Q: What does RPBE give for the (0 1 0) surface of Gd₂Pt₈P (Amm2)?
A: The adsorption energy of CH3 by RPBE is 0.06 eV, the adsorption energy of C by RPBE is 2.52 eV and the adsorption energy of C less that of CH3 by RPBE is 2.46 eV.

Task: estimate the RPBE result for the (1 0 0) surface of PdAsS (P2₁3).
Answer: adsorption energy of CH3 by RPBE 0.64 eV

Q: What does RPBE give for the (101) surface of NpIrP (I41md)?
A: The adsorption energy of CH3 by RPBE is 0.49 eV.

Task: estimate the RPBE result for the (1 1 2) surface of LaPtInSn₂ (P4/nmm) (remark: relaxed again to a volume 8% larger than its try's).
Answer: adsorption energy of CH3 by RPBE 0.79 eV

Task: estimate the RPBE result for the (0 0 1) surface of Nd₂Rh₂CuGe₃ (Amm2).
Answer: adsorption energy of CH3 by RPBE 0.72 eV, adsorption energy of C by RPBE 3.13 eV and adsorption energy of C less that of CH3 by RPBE 2.40 eV

Task: estimate the RPBE result for the (0 0 1) surface of Gd₂Ni₄GaP₃ (P4mm).
Answer: adsorption energy of CH3 by RPBE 0.38 eV, adsorption energy of C by RPBE 2.41 eV and adsorption energy of C less that of CH3 by RPBE 2.02 eV

Q: What does RPBE give for the (001) surface of Zr3Co3SnBi2 (I-4m2)?
A: The adsorption energy of CH3 by RPBE is 0.44 eV.